[r²SCAN] Mg2Pd21P6 (Fm-3m, no. 225): shear modulus = 44 GPa, Young's modulus = 121 GPa
[r²SCAN] half-Heusler DyPdBi: shear modulus = 43 GPa, Young's modulus = 111 GPa
[r2SCAN+rVV10] K2AgAs (Cmcm, no. 63): shear modulus = 13 GPa, Young's modulus = 33 GPa
[r²SCAN] Ti6NbRh5 (Immm, no. 71): shear modulus = 69 GPa, Young's modulus = 186 GPa
[r²SCAN] MgCd4Te5 (I-4): shear modulus = 14 GPa, Young's modulus = 37 GPa
[r²SCAN] LaYAu3 (P4/nmm): shear modulus = 27 GPa, Young's modulus = 74 GPa
[r²SCAN] Zr5Se4 (I4/m, no. 87): shear modulus = 34 GPa, Young's modulus = 91 GPa
[r²SCAN] Y7In8GeTe16 (R-3m, no. 166): shear modulus = 21 GPa, Young's modulus = 53 GPa
[r²SCAN] Pd3Bi2S2 (C2/m, no. 12): shear modulus = 15 GPa, Young's modulus = 40 GPa
[r2SCAN+rVV10] AgCuCdSiS4 (I-4, no. 82): shear modulus = 22 GPa, Young's modulus = 61 GPa
[r2SCAN+rVV10] CuHg2InS4 (Pmn2_1, no. 31): shear modulus = 19 GPa, Young's modulus = 51 GPa
[r²SCAN] Sc5Pd3 (P4/mmm): shear modulus = 39 GPa, Young's modulus = 102 GPa
[r²SCAN] NiAs-type TiSb (P63/mmc): shear modulus = 48 GPa, Young's modulus = 122 GPa
[r2SCAN+rVV10] CuAu-ordered InGaSb2 (P-4m2): shear modulus = 27 GPa, Young's modulus = 69 GPa
[r2SCAN+rVV10] LiAgSiF6 (P-31c, no. 163): shear modulus = 17 GPa, Young's modulus = 46 GPa
[r2SCAN+rVV10] C14 HfAl2 (P63/mmc): shear modulus = 103 GPa, Young's modulus = 244 GPa